Calculated properties

| formula | symmetry | case | functional | result |
|---|---|---|---|---|
| orthorhombic HgCu₂SbSe₂S₂ | No. 42 | 1/1 superlattice | DFT (r2SCAN) | density 5.892 g/cm³; mean distance to the nearest neighbour 2.399 Å; lattice constant a 8.038 Å; lattice constant b 8.257 Å; lattice constant c 11.40 Å; mean distance from S to its 4 nearest neighbours 2.438 Å |
| tetragonal ordered Mo₀.₅W₀.₅V₄ | No. 83 | 1/1 superlattice | DFT (r2SCAN) | density 8.275 g/cm³; mean distance to the nearest neighbour 2.600 Å; lattice constant a 6.756 Å; lattice constant c 3.021 Å; mean distance from W to its 8 nearest neighbours 2.618 Å; mean distance from Mo to its 8 nearest neighbours 2.609 Å |
| rhombohedral La₄Zn₂Al | No. 166 | - | DFT (r2SCAN) | density 5.848 g/cm³; mean distance to the nearest neighbour 3.162 Å; lattice constant a 5.253 Å; lattice constant c 25.42 Å; mean distance from La to its 7 nearest neighbours 3.284 Å |
| ZrTiTa2Co2 | Cmme | 2 + 2 superlattice | DFT (r2SCAN) | density 10.88 g/cm³; mean distance to the nearest neighbour 2.576 Å; lattice constant a 5.110 Å; lattice constant b 8.536 Å; lattice constant c 17.32 Å; mean distance from Zr to its 15 nearest neighbours 3.039 Å |
| orthorhombic ordered PbHf₀.₅Zr₀.₅O₃ | No. 38 | 2/2 superlattice | DFT (r2SCAN) | density 8.975 g/cm³; mean distance to the nearest neighbour 2.099 Å; lattice constant a 16.50 Å; lattice constant b 5.861 Å; lattice constant c 5.971 Å; mean distance from Hf to its 6 nearest neighbours 2.088 Å |
| orthorhombic ordered BaAg₂ZnSi₀.₅Ge₀.₅ | No. 25 | 1/1 superlattice | DFT (r2SCAN) | density 6.807 g/cm³; mean distance to the nearest neighbour 2.800 Å; lattice constant a 4.558 Å; lattice constant b 4.642 Å; lattice constant c 10.81 Å; mean distance from Si to its 4 nearest neighbours 2.654 Å |
| CrWB8 | Pmn21 | 2 + 2 superlattice | DFT (r2SCAN) | density 6.692 g/cm³; mean distance to the nearest neighbour 1.836 Å; lattice constant a 2.923 Å; lattice constant b 11.24 Å; lattice constant c 4.866 Å; mean distance from Cr to its 12 nearest neighbours 2.194 Å |
| orthorhombic Sn₂Ge₂SPoTe₂ | No. 35 | 2/2 superlattice | DFT (r2SCAN) | density 6.136 g/cm³; mean distance to the nearest neighbour 2.780 Å; lattice constant a 8.517 Å; lattice constant b 12.24 Å; lattice constant c 9.127 Å; mean distance from Ge to its nearest neighbour 2.624 Å |
| hexagonal Ru₂BC | No. 187 | 3/3 superlattice | DFT (r2SCAN) | density 9.382 g/cm³; mean distance to the nearest neighbour 2.140 Å; lattice constant a 2.895 Å; lattice constant c 16.46 Å; mean distance from B to its 6 nearest neighbours 2.184 Å; mean distance from C to its 6 nearest neighbours 2.140 Å |
| triclinic ordered CuIn₀.₅Al₀.₅STe₀.₅Se₀.₅ | No. 1 | 1/1 superlattice | DFT (r2SCAN) | density 4.957 g/cm³; mean distance to the nearest neighbour 2.366 Å; lattice constant a 5.645 Å; lattice constant b 5.672 Å; lattice constant c 6.881 Å; mean distance from Se to its 4 nearest neighbours 2.496 Å |
| orthorhombic Ru₂NiPt₈Au | No. 25 | 2/2 superlattice | DFT-PBEsol | density 19.08 g/cm³; mean distance to the nearest neighbour 2.681 Å; lattice constant a 2.723 Å; lattice constant b 4.525 Å; lattice constant c 28.52 Å; mean distance from Ni to its 12 nearest neighbours 2.705 Å |
| trigonal Hf₃Zr₃Ge₂N | No. 162 | 2/2 superlattice | DFT (r2SCAN) | density 8.908 g/cm³; mean distance to the nearest neighbour 2.399 Å; lattice constant a 6.204 Å; lattice constant c 10.83 Å; mean distance from Zr to its 3 nearest neighbours 2.555 Å; mean distance from Hf to its 3 nearest neighbours 2.506 Å |
| hexagonal Ir₂GaSn | No. 187 | - | DFT (r2SCAN) | density 13.29 g/cm³; mean distance to the nearest neighbour 2.597 Å; lattice constant a 3.811 Å; lattice constant c 5.687 Å; mean distance from Ga to its 6 nearest neighbours 2.573 Å |
| tetragonal ordered Sn₀.₂₅Si₀.₇₅ | No. 122 | - | hybrid DFT (HSE06) | density 3.635 g/cm³; mean distance to the nearest neighbour 2.418 Å; lattice constant a 5.717 Å; lattice constant c 11.35 Å; mean distance from Sn to its 4 nearest neighbours 2.586 Å |
| orthorhombic CaIrPtSiGe | No. 25 | 1/1 superlattice | DFT (r2SCAN) | density 9.947 g/cm³; mean distance to the nearest neighbour 2.588 Å; lattice constant a 4.149 Å; lattice constant b 4.154 Å; lattice constant c 10.23 Å; mean distance from Si to its 4 nearest neighbours 2.437 Å |
| trigonal AgPtB | No. 164 | 4/4 superlattice | DFT (r2SCAN) | density 12.96 g/cm³; mean distance to the nearest neighbour 2.239 Å; lattice constant a 2.972 Å; lattice constant c 21.02 Å; mean distance from Pt to its 3 nearest neighbours 2.191 Å; mean distance from Ag to its 3 nearest neighbours 2.291 Å |